Computed values

| Formula | Case | Theory | Remark | Result |
|---|---|---|---|---|
| the gas-phase dissociative electron attachment e⁻ + InF3(CO) → InF3⁻ + CO | - | B2GP-PLYP-D3(BJ)//ωB97X-D3(BJ) | not checked against measurements | 0 K thermochemical limit for the reaction -1.98 eV |
| bare TiN(100) | reaction InMe3 → C3H8In* + H* (by C-H scission, on the surface's metal atoms; InMe3 = trimethylindium), 1.16 nm² cell | r2SCAN+rVV10 | - | dTS(C–H) of the bond cleaved in the reaction 1.72 Å; lower bound for the imaginary normal-mode frequency of the first-order saddle point 811 cm⁻¹ |
| aqueous cleavage of the Si-O bond of SiF3-OSO2OH (a cluster model of SiO2 in sulfuric acid) by F⁻ | 3 added explicit waters, c(etchant) = 1 mol/L, along the associative path | ωB97M-V/C-PCM//B3LYP-D4 | this method missed its lab check | complexation free energy at 25 °C (reactant complex minus separated reactants) -82.4 kJ mol⁻¹; activation free energy ΔG‡ from the isolated reactants to TS1 at 25 °C (H transfer with formation of the Si-F bond) -73.8 kJ mol⁻¹; relative Gibbs energy of intermediate 1 (adduct, 25 °C, separated reactants = 0) -112.0 kJ mol⁻¹; Gibbs free energy of TS2 (Si–O bond formation with H transfer) relative to the separated reactants at 25 °C -95.4 kJ mol⁻¹; ΔG(IM2) relative to isolated reactants (adduct, T = 25 °C) -118.4 kJ mol⁻¹; relative Gibbs energy of intermediate 3 (adduct, 25 °C, separated reactants = 0) -102.0 kJ mol⁻¹ |
| amorphous In-Ga-Zn-O (In:Ga:Zn = 3:1:2) | O atom (bonded to 2 In and 1 Zn at 1.93 to 2.09 Å), defect-free quenched configuration #2 | DFT (r2SCAN) | such values missed their lab check; a learned potential made the glass | C_Q(¹⁷O) 5.15 MHz; quadrupole asymmetry parameter η 0.23 |
| Cu at the coincidence interface of Al(111) with Al2-terminated α-Al2O3(0001) | areal solute density 1/0.83 nm⁻², commensurate 3:1 surface cells, θ = 30°, ε(Al2O3) = 2.8%, 2.8% | DFT (r2SCAN) | this method missed its lab check; an idealized interface, with no sites tried inside the Al2O3; the interface's composition is only metastable; the fracture surfaces are metastable; the conductor would break within itself first | ΔW_sep per solute atom (Rice-Wang), solute on the Al2O3 fracture surface, negative for embrittlement 0.52 eV; shift in the work of separation per unit interface area due to segregation, for cleavage leaving the solute on Al2O3 0.10 J/m^2 |
| (131) twin boundary in C54 TiSi2 decorated with N interstitials | areal solute density 2.74 atoms/nm², lattice parameters ordered a < b < c | PBEsol + Landauer transport | the same calculation in r2SCAN missed its lab check on pure metals' clean boundaries; may not be converged | excess specific resistance relative to the clean boundary 0.14 fΩ m²; specific resistance 2.06 fΩ m²; average electron reflection coefficient 56.2 %; Landauer conductance per unit area 0.2726 ×10¹⁵ S/m² |
| amorphous Al2O3 with 7.2 OH per nm² | surface O atom (bonded to H and 2 Al, and to Hf of the adsorbate; donating an H bond to O; 1.4 Å below the adsorbate-free surface's top heavy atom) beside intact adsorbed HfCl4, coverage 0.90 per nm² | PBEsol ΔSCF on r2SCAN+rVV10 geometries | its lab check passed, but had no case like this; one small patch, and a learned potential made the glass; the surface is metastable, as it has a lower form; a bond of the surface opens | oxygen 1s ionisation energy referred to the adsorbate-free surface's vacuum level after calibration against a single measured line 537.35 eV; XPS chemical shift of O 1s from the substrate component 1.30 eV |
| bare Mo(110) slab | reaction CF3COOH → C2OF3* + O* + H* (in which further bonds part too), simulation cell cross-section 1.12 nm² | RPBE//r2SCAN+rVV10 | not checked against measurements; other bonds change too | ΔE_rxn (separated reactants → adsorbed products, surface annealed) -3.22 eV |